Calculated properties

DFT (PBE) gives IrPtO₄(100) surface [P4̄2₁m, tetragonal] (6.9 Å film) an average DOS within approximately ±0.2 eV of the Fermi level of 0.833 states/eV per atom.
DFT (PBE) predicts that MnFePtNi [P4mm, tetragonal] has an average DOS within approximately ±0.2 eV of the Fermi level of 0.650 states/eV per atom, a mean carrier speed at the Fermi energy of 4.014 10⁵ m/s, a spin polarisation near the Fermi level of -44.26 % and a maximum local spin moment of 3.741 μB.
DFT (PBE) gives a (100)-oriented film of AgCu₂Sn (about 9 Å thick (on the ordered crystal's own axes)) an average DOS within approximately ±0.2 eV of the Fermi level of 0.298 states/eV per atom.
DFT (PBE) gives LiGa₃ [Pm3̄m, cubic] an average DOS within approximately ±0.2 eV of the Fermi level of 0.379 states/eV per atom and a mean carrier speed at the Fermi energy of 11.67 10⁵ m/s.
rVV10 gives an ultrathin sheet of 1T-CrTe₂ (3 layers) an average DOS within approximately ±0.2 eV of the Fermi level of 0.575 states/eV per atom, a spin polarisation near the Fermi level of 51.15 % and a maximum local spin moment of 2.690 μB.
PW91 gives B1 ZrN an average DOS within approximately ±0.2 eV of the Fermi level of 0.332 states/eV per atom and a mean carrier speed at the Fermi energy of 10.21 10⁵ m/s.
r2SCAN meta-GGA predicts that WGeSi(001) surface [Cmcm, orthorhombic] (4.6 Å film) has an average DOS within approximately ±0.2 eV of the Fermi level of 0.815 states/eV per atom.
r2SCAN meta-GGA predicts that an ultrathin sheet of NbWTe₄ [Cm, monoclinic] (2 layers) has an average DOS within approximately ±0.2 eV of the Fermi level of 0.463 states/eV per atom.
DFT-LDA predicts that an ultrathin sheet of α-TiBr₃ (2 layers) has an average DOS within approximately ±0.2 eV of the Fermi level of 0.747 states/eV per atom, a spin polarisation near the Fermi level of 97.63 % and a maximum local spin moment of 0.852 μB.
r2SCAN meta-GGA gives a (100)-oriented film of IrCo₂Ni (about 10 Å thick ({100} on the underlying tetragonal axes)) an average DOS within approximately ±0.2 eV of the Fermi level of 0.971 states/eV per atom, a spin polarisation near the Fermi level of -46.81 % and a maximum local spin moment of 2.089 μB.
DFT (PBE) predicts that the (10-11) surface of hcp Y [P63/mmc] (13.6 Å film) has an average DOS within approximately ±0.2 eV of the Fermi level of 2.133 states/eV per atom.
DFT (PBEsol) predicts that C11b Cr₂Al has an average DOS within approximately ±0.2 eV of the Fermi level of 0.860 states/eV per atom and a mean carrier speed at the Fermi energy of 2.720 10⁵ m/s.
DFT (PBE) predicts that AuCu3-type YSn₃(111) surface (5.4 Å film) has an average DOS within approximately ±0.2 eV of the Fermi level of 0.560 states/eV per atom.
DFT-LDA gives TiMoC(112̄0) surface [P3m1, trigonal] (6.0 Å film) an average DOS within approximately ±0.2 eV of the Fermi level of 0.898 states/eV per atom.
DFT (PBE) predicts that CaMn₂P₂(112̄0) surface [P3̄m1, trigonal] (5.6 Å film) has an average DOS within approximately ±0.2 eV of the Fermi level of 0.608 states/eV per atom, a spin polarisation near the Fermi level of -24.33 % and a maximum local spin moment of 2.776 μB.
PBE+rVV10L gives face-centered cubic Tc(001) surface (7.7 Å film) an average DOS within approximately ±0.2 eV of the Fermi level of 1.284 states/eV per atom.